[r²SCAN+rVV10] wurtzite Al0.75Sc0.25N with Zn on 8.33% of the cation sites and Hf on 8.33% of the cation sites, stress-free, one quasi-random Al28Sc12Hf4Zn4N48 cell: volumetric mass density = 4.349 g/cm3, effective polar phonon frequency perpendicular to the c axis = 591 cm-1, effective polar phonon frequency along the c axis = 469 cm-1
[optB88-vdW//rev-vdW-DF2] Ti(NH)F2 adsorbed on N/Ti-terminated TiN(100) (remark: the same calculation in rev-vdW-DF2 missed its lab check): formation energy w.r.t. Ti(s) + HF(g) + NH3(g) + H2(g) = -5.22 eV
[DFT-r2SCAN] polar orthorhombic (Pca21) ZrO2 with Sr on 3.12% of the cation sites and compensating vacancies on 1.56% of the O sites, (001) film at 0% biaxial strain, one quasi-random Zr31SrO63 cell, lowest unconstrained path found for polarization reversal in 32 formula units (remark: not checked against measurements): polarisation switching barrier = 32.1 meV per formula unit
[PBE0-D3(BJ) on r²SCAN+rVV10 geometries] amorphous InGaZnO4, reaction Ga-O + HF → Ga-F + H-O of one molecule with one Ga-O bond, at one 1.9 Å bond picked as typical, with the attacked Ga bonded to 5 O, and the leaving O to 1 Ga and 3 In at angles of 95°, 97° and 134° to the bond (remark: a learned potential made the glass; the molecule falls apart with no barrier; the attacked bond doesn't fully break): computed Γ–Γ gap of the periodic cell in the product configuration = 3.28 eV
[LAK on r²SCAN geometries] SnO2 (P42/mnm) with Bi on 2.08% of the Sn sites (5.7×10²⁰ cm⁻³), periodic array of neutral dopants, at the undoped r2SCAN lattice, no spin-orbit coupling (remark: not checked against measurements): total spin moment per impurity = 1 μB, local spin moment m_Bi = 0.29 μB, magnetization on the sites adjacent to Bi = 0.61 μB
[transition-state theory on r²SCAN+rVV10 (no better than guessing on published processes)] bare TiN(100) versus amorphous SiO2 with 4.1 OH per nm², initial uptake of tricarbonyl(trimethylenemethane)ruthenium after the inhibitor pyrrole (100 Pa; a full layer wherever it stays), precursor at 10 Pa (remark: this method missed its lab check on sticking probabilities; first steps on ideal surfaces, not a film's selectivity; one patch of a glass that a learned potential made; the limits are for a further step that takes 1 s or no time; the reference surface relaxed to a lower form; the slab has a lower form; this approach missed its lab check on selectivity; uptake on SiO2 is rough; uptake on TiN(100) is rough): lower bound on log10 of the TiN(100):SiO2 uptake-rate ratio at 150 °C = -16.5, lower bound on log10 of the TiN(100):SiO2 uptake-rate ratio at 250 °C = -13.9, lower bound on log10 of the TiN(100):SiO2 uptake-rate ratio at 350 °C = -11.8, upper limit of the base-10 logarithm of the uptake rate on TiN(100) relative to SiO2 at 150 °C = -10.1, upper limit of the base-10 logarithm of the uptake rate on TiN(100) relative to SiO2 at 250 °C = -6.9, upper limit of the base-10 logarithm of the uptake rate on TiN(100) relative to SiO2 at 350 °C = -3.8
[RPBE//rev-vdW-DF2] loss of one Br atom from adsorbed SiBrI2 to the surface, forming SiI2* and Br*, on Si-terminated TiSi2 (C54) (111) (remark: not checked against measurements): reaction energy E_rxn, non-interacting separate adsorbates = -0.10 eV
[harmonic transition-state theory on optB88-vdW//rev-vdW-DF2] the reaction CH3N* → CH2N* + H* on Ru(0001) (remark: the same calculation in rev-vdW-DF2 missed its lab check on barriers): log10 of the forward rate constant in s⁻¹ at 200 °C = 5.6, log10 of the forward rate constant in s⁻¹ at 300 °C = 6.8, log10 of the forward rate constant in s⁻¹ at 400 °C = 7.7, log10 k_b (s⁻¹ per site, unit coverages) at 300 °C = 6.7
[G₀W₀@r²SCAN + r²SCAN relaxation energies] rutile magnesium fluoride, P_i (remark: a lower state may be missing; an unsure finite-size correction; a charge may not be stable; the host's gap may be too narrow; not converged with the cell's size; not checked against measurements): charge-state transition level (-2/-3) referenced to the VBM = 10.30 eV
[HSE06 (relaxed in HSE06)] oxygen vacancy (V_O) in amorphous indium zinc oxide with In:Zn = 1:3, site average (remark: a learned potential made the glass; probably too shallow; leaves out levels buried in the valence band, so may be too shallow; some of its traps are shallow in r2SCAN, and may ionise in a larger cell): ε_def − E_CBM (occupied Kohn-Sham level), q = 0 = -0.93 eV
[DFT-PBEsol] Al3Ni2 in P-3m1, No. 164, off-center N on the Ni site (remark: not checked against measurements): formation energy relative to the most stable N site in the extreme Ni-rich limit, where a native defect has zero formation energy = 0.10 eV, formation energy relative to the most stable N site in the extreme Al-rich limit, where a native defect has zero formation energy = 0.00 eV, ΔE_f relative to the most stable N site (midpoint chemical potentials) = 0.00 eV
[a collision-limit estimate on ωB97M(2)//PBE0-D3(BJ)] gas-phase reaction [GaMe2(NMe2)]2 → 2 GaMe2(NMe2) (remark: not checked against measurements): log₁₀ of the upper-bound high-pressure-limit rate coefficient in s⁻¹ at 200 °C = -0.4, log₁₀ of the upper-bound high-pressure-limit rate coefficient in s⁻¹ at 300 °C = 3.1, log₁₀ of the upper-bound high-pressure-limit rate coefficient in s⁻¹ at 400 °C = 5.5
[scalar-relativistic ωB97M-V] Cl + Zn system (two neutral atoms in free space), lowest state found, impact parameter b = 0, vs. E_cm (remark: not checked against measurements): r_min(E = 1 eV) = 1.659 Å, r_min(E = 3 eV) = 1.575 Å, r_min(E = 10 eV) = 1.408 Å, r_min(E = 30 eV) = 1.194 Å, r_min(E = 100 eV) = 0.921 Å, r_min(E = 300 eV) = 0.701 Å
[r²SCAN+rVV10] hydrogenated amorphous carbon (a-C:H) with 36% H (modelled as C96H54), reaction C=C + HF → C(F)-CH of one molecule with one C=C bond, at one 1.34 Å bond picked as typical, with the attacked C bonded to 3 C, and the double bond's other C to 1 H and 2 C at angles of 118° and 118° to the bond, at the transition state (remark: the glass is a bond-switching model): net charge on the attacked C by Bader partitioning = -0.04 e, Bader charge of the double bond's other C = -0.08 e, q_Bader(F of the molecule) = -0.73 e, Bader charge of the transferred hydrogen = 0.41 e
[PBE0-D3(BJ)/SMD//B3LYP-D4] splitting of SiF3-OSiH3 (model cluster for SiO2) at its Si–O bond by the HF2⁻ anion together with the NH4⁺ cation in aqueous medium, 3 additional explicit water molecules, 1 M preassociated etchant, associative pathway (remark: this method missed its lab check): largest free energy barrier at 25 °C measured from the reactants or any preceding minimum = 29.1 kJ/mol, log₁₀(k_TST/s⁻¹) per bond (25 °C, [preassociated etchant] = 1 M) = 7.7
[r²SCAN+rVV10] Ta/o-HfO2/Ta stack in short circuit ((001)-oriented Pca2_1 film, (110)-oriented metal), 8 cation planes thick, bcc Ta strained to fit the film, abrupt single-domain model, polarization counted from cubic fluorite, planes counted from the interface that the polarization points away from (remark: not checked against measurements): PDOS of cation plane 1 at the Fermi level = 0.13 per eV per cation, PDOS of cation plane 2 at the Fermi level = 0.0056 per eV per cation, PDOS of cation plane 3 at the Fermi level = 0.00054 per eV per cation, PDOS of cation plane 4 at the Fermi level = 4.6e-05 per eV per cation, PDOS of cation plane 5 at the Fermi level = 7.9e-05 per eV per cation, PDOS of cation plane 6 at the Fermi level = 0.0011 per eV per cation
[DD-PBE0 on HSE06 geometries] Si (silicon), H_i-Pt_Si, charge 0, spin 1/2, about Cs symmetry, nucleus: Si with 3 Si at 2.33 to 2.38 Å, 1 H at 2.35 Å and 1 Pt at 2.37 Å, 2.37 Å from the atom with the most spin, mean of 2 alike (remark: the isotropic part lacks core polarization): Fermi-contact hyperfine coupling a for silicon-29 = -47.7 MHz, ²⁹Si dipolar hyperfine coupling T (A∥ = a_iso + 2T) = -18.1 MHz
[DFT-HSE06] β-gallium(III) oxide, v_Ga-In_Ga, ground-state configuration in each charge state (remark: the supercell may bias an open shell's anisotropy; not checked against measurements): lowest principal elastic dipole moment at charge -1 and E_F = E_v (positive sign: defect expands the lattice) = 0.2 eV, middle principal elastic dipole moment at charge -1, Fermi level at VBM (sign convention: positive expands the crystal) = 6.6 eV, largest principal value of the elastic dipole tensor in charge state -1 with the Fermi level at the VBM (positive for lattice expansion) = 14.3 eV
[ωB97M-V//r²SCAN+rVV10] amorphous Ta2O5 with 4.7 OH per nm², reaction O-H* + HfCl4 → O-HfCl3* + HCl at a full inhibitor layer of acetic acid (bound by AcOH + OH* → C2H3O2* + H2O; 3.9 per nm²), less one molecule per cell,, 1.27 nm² cell (remark: not checked against measurements; one patch of a glass that a learned potential made; other bonds change too; the slab has a lower form): ΔE_rxn (separated reactants → adsorbed products) = -1.96 eV, ΔE, separated reactants → separated products = -1.53 eV
[LAK on r²SCAN geometries] amorphous 1:2:1 indium-gallium-zinc oxide, Zn atom (bonded to 4 O; 2.79 Å from the defect) at interstitial H (charge +1; as a hydroxyl; nearest metals Ga at 2.4 Å, Ga at 2.4 Å, Zn at 2.4 Å, Ga at 2.7 Å and Zn at 2.8 Å) (remark: such values missed their lab check; a learned potential made the glass): zinc-67 quadrupolar coupling C_Q = -14.7 MHz
[optB88-vdW//rev-vdW-DF2] the reaction SiF3* → SiF2* + F* on Co/Si-terminated CoSi(100) (remark: not checked against measurements): reaction energy E_rxn, non-interacting separate adsorbates = 0.56 eV
[scalar-relativistic r²SCAN] an isolated pair of neutral Ti and Ba atoms, lowest electronic state found, positive if the Ba end is positive: permanent dipole moment (PDM) at R = 0.3 Å = 2.00 D, permanent dipole moment (PDM) at R = 0.35 Å = -0.47 D, permanent dipole moment (PDM) at R = 0.4 Å = 1.33 D, permanent dipole moment (PDM) at R = 0.45 Å = -1.29 D, permanent dipole moment (PDM) at R = 0.5 Å = -1.26 D, permanent dipole moment (PDM) at R = 0.6 Å = -1.48 D
[LC-ωPBE-D3(BJ)/SMD//B3LYP-D4 with no outer waters] aqueous conversion of [Cu(SO4)2(H2O)4]²⁻ (octahedral, doublet, ligand bound by 2 sulfuryl O) to [Cu(SO4)2(H2O)3]²⁻ (square pyramidal, doublet, ligand bound by 2 sulfuryl O), balanced by liquid water; ligand, in any protonation state: sulfate (remark: not checked against measurements): standard Gibbs energy change at 25 °C = -11.0 kJ/mol
[RPBE] Ru at the coincidence interface of Cu(111) with Ru(0001), one solute atom per 0.72 nm², matched at 13:12 surface cells, rotated by 16.1°, Ru strained by -2.7% and -2.7% (remark: the same calculation in r2SCAN missed its lab check; an idealized interface, with no sites tried inside the Ru; the conductor would break within itself first): Rice-Wang change in work of separation per solute atom, solute on the Cu fracture surface (negative if embrittling) = 0.52 eV
[DFT-HSE06] wurtzite AlN in P63mc, vacancy of Al, charge 0, spin 3/2, about C3v symmetry, nucleus: Al with 4 N at 1.86 to 1.89 Å, 1.86 Å from the atom with the most spin, mean of 6 alike (remark: the isotropic part lacks core polarization): principal ²⁷Al hyperfine coupling of smallest magnitude = -7.62 MHz, aluminum-27 A-tensor principal value ranked second by magnitude = -8.72 MHz, aluminum-27 A-tensor principal value with the largest magnitude = -8.83 MHz
[r²SCAN+rVV10] H-covered Ge(001)-2×1, reaction H* + H* → H2(g) (recombinative desorption) at the two atoms of one dimer (Ge-H and Sn-H), 2.56 nm² supercell (remark: the surface rearranged as it relaxed): ΔZPE‡ = -0.08 eV, ZPE correction to the reaction energy, with separated products as the final state = -0.11 eV
[ωB97X-D3(BJ)] gas-phase reaction Al(CH3CH(CH3)O)(CH3)2 + Si(NH2)4 → Al(CH3)2(NH2) + Si(NH2)3(OCH(CH3)2), second reactant: a molecular model of an amino group; surface modeled: silicon nitride: Al-N distance (new bond, first product) = 1.78 Å, Mayer bond order (MBO) of the newly formed Al–N bond in the first product = 1.20, q_Al (Hirshfeld, product 1) = 0.58 e, d(Si–O) of the new bond in the second product = 1.65 Å, Si–O Mayer bond order in the second product (new bond) = 1.15, Hirshfeld atomic charge of Si in the second reaction product = 0.48 e
[ωB97M-V/SMD//B3LYP-D4] Si–O scission in SiF3-OH by H3PO4(aq), associative attack at 1 molar etchant, with 3 more water molecules included explicitly (remark: this method missed its lab check): E_el(reactant complex) − E_el(separated reactants) = -39.1 kJ/mol, ΔE_elec of the first intermediate (adduct) vs. separated reactants = -56.3 kJ/mol, ΔE_el(TS2, Si–O formation) vs. separated reactants = -36.0 kJ/mol, electronic energy of the adduct intermediate IM2 with respect to the separated reactants = -52.2 kJ/mol, TS3 electronic energy (H transfer, vs. free reactants) = -48.1 kJ/mol, ΔE_elec of the adduct intermediate Int3 vs. separated reactants = -67.4 kJ/mol
[scalar-relativistic LDA] Ca + Cu system (two neutral atoms in free space), lowest state found, impact parameter b = 0, vs. E_cm (remark: not checked against measurements): r_min(E = 1000 eV) = 0.511 Å, r_min(E = 3000 eV) = 0.3431 Å
[DD-RSH-CAM] Al3N4Y in Cm, No. 8, Si_N, atomically ordered alloy, substitution at the 2a Wyckoff site, 4 neighbouring Al atoms, average site–Al distance 2.02 Å (remark: a lower state may be missing; this method missed its lab check): charge-state transition level (0/-1) referenced to the VBM = 2.48 eV, charge-state transition level (0/-1) under the CBM = 1.79 eV
[RPBE//r²SCAN+rVV10] LaF3(0001), reaction La(C2H5)* + 2 F* → La vacancy + LaF2(C2H5)(g) at a top La atom (originally bonded to 9 F), 1.33 nm² cell (remark: not checked against measurements): E_des(etch product) = 2.54 eV
[r²SCAN+rVV10//rev-vdW-DF2] dissociation of adsorbed CH2C(C)OH into adsorbed CHC(C)OH and H on Cu(111) (remark: not checked against measurements): reaction energy E_rxn, non-interacting separate adsorbates = 0.39 eV